formula  case  theory  remark  result
the reaction Ru(cymene)(chd)* → Ru(cyclo[C(CH(CH3)2)CHCHC(CH2)CHCH])(chd)* + H* on Ru(0001) precovered with 7.5 O per nm²  1.59 nm² cell, chd: 1,3-cyclohexadiene, cymene: p-cymene  harmonic transition-state theory on RPBE//rev-vdW-DF2  includes a transfer of charge that depends on the cell, and is probably overstated; may be too fast, as any rise to the separated fragments isn't counted  log10 of the forward rate constant in s⁻¹ at 200 °C -1.3; log10 of the forward rate constant in s⁻¹ at 300 °C 1.1; log10 of the forward rate constant in s⁻¹ at 400 °C 2.7
cyclo[CCHCHCHCH](ads) + O(ads) → cyclo[CCCHCHCH](ads) + OH(ads) on Rh(100)  -  harmonic transition-state theory on optB88-vdW//rev-vdW-DF2  the same calculation in rev-vdW-DF2 missed its lab check on barriers  log₁₀(k_1/s⁻¹), forward step, per site with θ = 1 for each adsorbed reactant, T = 200 °C 0.5; log₁₀(k_1/s⁻¹), forward step, per site with θ = 1 for each adsorbed reactant, T = 300 °C 2.6; log₁₀(k_1/s⁻¹), forward step, per site with θ = 1 for each adsorbed reactant, T = 400 °C 4.0; log10 of the reverse rate constant in s⁻¹ at 300 °C, per site at unit coverages 3.7